Computed values

| formula | system | functional | remark | electronic free energy relative to AbC AcB stacking with 3×10¹³ holes per cm² [meV per unit cell] | electronic free energy relative to AbC AcB stacking with 1×10¹³ holes per cm² [meV per unit cell] | electronic free energy relative to AbC AcB stacking with 0.3×10¹³ holes per cm² [meV per unit cell] | electronic free energy relative to AbC AcB stacking with no carriers [meV per unit cell] | electronic free energy relative to AbC AcB stacking with 0.3×10¹³ electrons per cm² [meV per unit cell] | electronic free energy relative to AbC AcB stacking with 1×10¹³ electrons per cm² [meV per unit cell] |
|---|---|---|---|---|---|---|---|---|---|
| midpoint configuration between AbC AcB and AbC BaC in antiparallel-stacked bilayer PtS₂ | stacking written from the bottom layer up, anion sites capitalized, field-effect doping with two symmetric gates, 300 K electronic temperature, no relaxation upon doping | rev-vdW-DF2 with spin-orbit coupling | not checked against measurements | 25.60 | 24.99 | 24.70 | 24.56 | 24.50 | 24.34 |